Computed values

Task: estimate the rev-vdW-DF2 result for VWS4 in Pmmn, orthorhombic.
Answer: enthalpy of formation -0.99 eV atom⁻¹

Q: What does PBE0@PBE give for a sheet of MoO3-II in P21/m (2 layers)?
A: The E_vac − E_CBM is 5.99 eV.
Experiment gives MoO3 (Pnma) an electron affinity of 6.4 eV.

Q: What does DFT (PBE) give for a (10-10) film of Sc2InN3 (~11 Å thick ({211} of the parent cubic lattice), outermost N replaced by P)?
A: The mean nearest-neighbor separation is 2.229 Å, the out-of-plane distance between the outermost atoms is 11.74 Å and the nearest-neighbour separation between a substitutional atom and the host film is 2.554 Å.

Q: What does DFT (PBE) give for the (11-20) surface of WC-type VN in P-6m2 (6.9 Å film)?
A: The density of states N(E) averaged over approximately EF ± 0.2 eV is 0.702 states/eV per atom.

Q: What does DFT (PBE) give for ordered In0.6Ga0.4P0.6As0.4 in Cm, monoclinic?
A: The length of lattice vector a is 13.76 Å, the cell parameter along the b axis is 4.146 Å and the unit-cell parameter c is 10.18 Å.

Q: What does DFT (PBEsol) give for the (11-20) surface of SnSiGe2 in P3m1 (6.2 Å film, hydrogen-capped)?
A: The VBM depth below vacuum is 4.99 eV.

Q: What does DFT (r2SCAN) give for AlGaInSbAs2 in Pm, monoclinic?
A: The atomic volume is 26.7 A^3/atom.

Task: estimate the BLYP+D3 result for a sheet of SnSSe in P3m1, trigonal (3L) (remark: doubtful).
Answer: E_vac − E_CBM 5.18 eV

Task: estimate the LDA (VWN) result for Sc2Ni2Sn in P4/mbm.
Answer: density of states N(E) averaged over approximately EF ± 0.2 eV 0.704 states/eV per atom

Q: What does DFT (PBE) give for a neutral zinc-site vacancy (site 3 of 3) in Zn5Cd in P-6m2, hexagonal (Cd-rich case, periodic cell with 24 atoms)?
A: The energy of formation is 0.18 eV.

Q: What does DFT (PBE) give for a (1 0 0) slab of CuAgS in Cmcm, orthorhombic (3.9 Å thick film) (remark: doubtful: it includes the strain energy of another functional's geometry)?
A: The γ_surf is 0.16 J/m2.

Task: estimate the DFT (PBE) result for titanium-site molybdenum in Ti2HfN3 in P-3m1, trigonal (25% Mo substitution).
Answer: density of states N(E) averaged over approximately EF ± 0.4 eV 0.447 states/eV per atom

Task: estimate the DFT (PBEsol) result for a (001) film of Ni (thickness ≈ 9 Å, Ru substituted for the outermost Ni).
Answer: magnetic moment per atom 0.19 μB/atom

Q: What does DFT (PBE) give for a (1 0 0) slab of GaRbF4 in I-4m2, tetragonal (3.7 Å thick film)?
A: The E_vac − E_CBM is 2.97 eV.

Q: What does DFT (PBEsol) give for the (010) surface of Cd3ZnSe4 in Cm (10.5 Å film)?
A: The mean nearest-neighbor separation is 2.513 Å, the separation of the film's two opposite outermost atomic planes is 9.032 Å and the shortest nearest-neighbor distance is 2.371 Å.

Task: estimate the HSE06@PBE result for neutral tin on the germanium site in SnGeSi4 in Imm2, orthorhombic (periodic cell with 30 atoms).
Answer: calculated largest spacing between adjacent energy levels near the Fermi level 0.973 eV and calculated gap between the highest occupied and lowest unoccupied levels 0.973 eV

Task: estimate the rev-vdW-DF2 result for a neutral silicon-site vacancy (site 1 of 2) in SiO2 in C2, monoclinic (periodic cell with 36 atoms).
Answer: cell spin magnetic moment 1.999 μ_B and maximum spin magnetic moment on a single atom 0.549 μ_B

Task: estimate the RPBE result for a neutral yttrium-site vacancy in Al2YLaO6 in R32, rhombohedral (periodic cell with 40 atoms).
Answer: cell spin magnetic moment 2.995 μ_B and maximum spin magnetic moment on a single atom 0.321 μ_B

Task: estimate the DFT (PBEsol) result for cubic VO.
Answer: density of states N(E) averaged over approximately EF ± 0.4 eV 0.649 states/eV per atom and maximum spin magnetic moment on a single atom 1.812 μ_B

Task: estimate the SevenNet-0+D3(BJ) (machine-learned potential) result for ordered BiSI0.5Cl0.5 in Pmn21, orthorhombic.
Answer: atomic volume 27.4 A^3/atom

Q: What does DFT (LDA) give for selenium-site chlorine in MoSeTe in P63mc, hexagonal (+1% biaxial strain in the (0001) plane, 1/8 doping)?
A: The energy of substitution is 0.40 eV.

Q: What does DFT (LDA) give for the (100) surface of TiNiSi2 in Pmn21 (9.5 Å film)?
A: The γ_surf is 1.75 J/m2.

Task: estimate the DFT (LDA) result for copper-site silver (site 1 of 2) in kesterite-type ZnCu2GeSe4 (substituted fraction x = 1/8).
Answer: length of lattice vector a 5.549 Å, unit-cell parameter c 10.92 Å, mean distance between the dopant and its 4 nearest neighbours 2.526 Å and lattice volume change on a per-atom basis 1.532 %

Task: estimate the DFT (LDA) result for a sheet of ZrBaTe6 in Amm2, orthorhombic (2L).
Answer: density of states N(E) averaged over approximately EF ± 0.2 eV 0.406 states/eV per atom

Q: What does DFT (r2SCAN) give for Sb substituting for Se (site 1 of 4) in NbWMo2Se8 in Pmm2 (1 in 16) (remark: doubtful: it includes the strain energy of another functional's geometry)?
A: The energy of substitution is 2.14 eV.

Task: estimate the DFT (PBEsol) result for manganese-site tungsten in Mn2Ba3O8 in R-3m, rhombohedral (substituted fraction x = 1/4).
Answer: length of lattice vector a 5.745 Å, unit-cell parameter c 21.26 Å, mean distance between the dopant and its 4 nearest neighbours 1.787 Å and lattice volume change on a per-atom basis 3.114 %

Q: What does rev-vdW-DF2 give for a neutral helium interstitial defect in MgO (O-rich case, periodic cell with 32 atoms)?
A: The energy of formation is 3.38 eV.

Task: estimate the DFT (PBEsol) result for scandium-site gallium (site 1 of 3) in Sc5YN6 in P2/m, monoclinic (substituted fraction x = 1/10).
Answer: length of lattice vector a 5.552 Å, cell parameter along the b axis 3.201 Å, unit-cell parameter c 7.831 Å, mean distance between the dopant and its 6 nearest neighbours 2.229 Å and lattice volume change on a per-atom basis -0.963 %

Q: What does DFT (PBEsol) give for carbon-site nitrogen (site 6 of 8) in HfSi7C8 in Pm, monoclinic (6.25% N substitution)?
A: The length of lattice vector a is 5.438 Å, the cell parameter along the b axis is 3.126 Å, the unit-cell parameter c is 10.27 Å, the mean distance between the dopant and its 4 nearest neighbours is 1.942 Å and the lattice volume change on a per-atom basis is -0.542 %.

Q: What does PET-MAD-S 1.6+D3(BJ) (machine-learned potential) give for a (10-11) slab of akimotoite (MgSiO3) (15.6 Å thick film)?
A: The γ_surf is 2.16 J/m2.

Q: What does DFT (PBE) give for Mo2Nb2TiN5 in P3m1, trigonal?
A: The length of lattice vector a is 2.914 Å and the unit-cell parameter c is 14.13 Å.

Q: What does MACE-MPA-0 (machine-learned potential) give for Al3CuTi in P3m1, trigonal?
A: The enthalpy of formation is -0.14 eV atom⁻¹.